Calculated properties

Within transition-state theory on r2SCAN+rVV10, the reaction acetone → C3H6O* (in which the surface's O-Si bond parts) on amorphous SiO2 with 4.1 OH per nm² (1.45 nm² cell, gas at 10 Pa) (remark: this method missed its lab check on sticking probabilities; one patch of a glass that a learned potential made; the slab has a lower form; with estimated vibrations) is found to have a log10 of the net turnover frequency in s⁻¹ at 150 °C, neglecting competing reactions of -12.8, a log10 of the net turnover frequency in s⁻¹ at 250 °C, neglecting competing reactions of -10.6, a log10 of the net turnover frequency in s⁻¹ at 350 °C, neglecting competing reactions of -9.2 and a log10 of the net turnover frequency in s⁻¹ at 450 °C, neglecting competing reactions of -8.2.
Within r2SCAN+SOC, CaNiIn2 (space group Cmcm) (r2SCAN structure, axes a < c < b) is found to have a ballistic conductance per unit area across the (001) plane of 0.576 ×10¹⁵ S/m², a ballistic conductance per unit area across the (100) plane of 0.517 ×10¹⁵ S/m², a ballistic conductance per unit area across the (010) plane of 0.367 ×10¹⁵ S/m², a ballistic conductance per unit area across the (110) plane of 0.505 ×10¹⁵ S/m², a ballistic conductance per unit area across the (101) plane of 0.532 ×10¹⁵ S/m² and a ballistic conductance per unit area across the (011) plane of 0.537 ×10¹⁵ S/m².
Within ωB97M-V//ωB97X-D3(BJ), the gas-phase dissociation SnMe(OMe)3⁺ → SnMe(OMe)2 + OCH3⁺ (rearranged) (remark: not checked against measurements) is found to have a dissociation energy at 0 K of 1.47 eV.
H2O adsorbed on a full inhibitor layer of 3-hexyne (bound by hexyne → C6H9* + ½ H2; 3.4 per nm²) on W (110), bare (simulation cell cross-section 1.48 nm²) was studied in r2SCAN+rVV10, where its shortest distance from the molecule's O to the surface's W equals 2.17 Å, its maximum relative elongation of the molecule's O–H bonds on adsorption equals 4 % and its Bader charge of the adsorbate equals -0.01 e.
Within r2SCAN+rVV10, layer-doped antipolar Pbca HfO2 (50% Zr on a cation basis, filling in turn neighboring cation planes whose normal is the polar phase's b axis) (Hf16Zr16O64 periodic cell, no epitaxial constraint, relaxed lattice) is found to have an ECN(Zr) of 6.9, an average length of bonds to Zr of 2.148 Å, an ECN(Hf) of 6.9, an average length of bonds to Hf of 2.135 Å, an ECN(O) of 3.5 and an average length of bonds to O of 2.140 Å.
HfO2 in the polar orthorhombic Pca2_1 structure with Gd replacing 6.25% and Ce replacing 3.12% of the cations, charge-balanced by vacancies on 1.56% of the O sites (zero stress, single Hf29Gd2CeO63 SQS, homogeneous polarization switching via Pbcm, O ions crossing the cation planes) was studied in r2SCAN (remark: not checked against measurements), where its activation barrier for ferroelectric switching equals 166.7 meV per formula unit, its energy of the polarization-reversed state with respect to the starting state, for a fixed dopant arrangement equals 18.2 meV per formula unit and its P_s along c (ΔP/2) equals 69.6 μC cm⁻².
Within r2SCAN+rVV10, the band of the antisymmetric Si-H stretch of SiH2 bonded to two Ge (one mode per cell) at the reacting site after the step SiH2(g) → SiH2* (at the two atoms of one dimer (bare Ge and bare Ge)) on clean, 2×1-reconstructed (001) face of silicon (supercell cross-section 2.4 nm²) (remark: not checked against measurements; this method's intensities are noisy on Si and Ge, and weak ones by twofold or more; the product may have lower forms) is found to have a per-cell infrared absorption intensity for light polarized normal to the surface of 0.3 km/mol.
Within optB88-vdW//rev-vdW-DF2, the reaction B2* → 2 B* on Ru/Si-terminated CsCl-type RuSi(110) (remark: not checked against measurements) is found to have a ΔE_rxn (species adsorbed separately) of 0.35 eV.
CH2OH* → CH2* + OH* on Al/Ir-terminated IrAl(110) was studied in harmonic transition-state theory on RPBE//rev-vdW-DF2, where its log10 of the rate constant of the forward reaction in s⁻¹ at 200 °C equals 8.5, its log10 of the rate constant of the forward reaction in s⁻¹ at 300 °C equals 9.3, its log10 of the rate constant of the forward reaction in s⁻¹ at 400 °C equals 9.9 and its log₁₀(k_−1/s⁻¹), reverse step, per site with θ = 1 for each reacting adsorbate, T = 300 °C equals 7.2.
the reaction Si2H6* → 2 SiH3* on Si-terminated TaSi2(10-12) was studied in rev-vdW-DF2 (remark: this method missed its lab check; it probably has a faster way to split; no saddle, as the path falls straight to the products), where its apparent barrier along the proposed path, referenced to the gas-phase reactant equals -1.22 eV.
Within rev-vdW-DF2, the surface step CH3N(CH3)CHCHN(CH3)CH3* + O* → CH3N(CH3)CHCN(CH3)CH3* + OH* on the (0001) face of cobalt is found to have a length of the breaking C-H bond in the transition state of 1.50 Å, a transition-state H–O distance for the bond being formed of 1.24 Å, a magnitude of the TS imaginary frequency with the slab atoms held fixed of 1451 1/cm, a net charge on the adsorbate at the saddle point (Bader partitioning) of -1.13 e and a zero-point vibrational energy correction to the forward reaction barrier of -0.13 eV.
Within scalar-relativistic r2SCAN, an isolated pair of neutral Ga and Kr atoms (lowest electronic state found) is found to have a highest occupied orbital eigenvalue ε_H at 0.25 Å of -3.21 eV, a highest occupied orbital eigenvalue ε_H at 0.3 Å of -2.35 eV, a highest occupied orbital eigenvalue ε_H at 0.35 Å of -3.11 eV, a highest occupied orbital eigenvalue ε_H at 0.4 Å of -5.42 eV, a highest occupied orbital eigenvalue ε_H at 0.45 Å of -4.05 eV and a highest occupied orbital eigenvalue ε_H at 0.5 Å of -2.81 eV.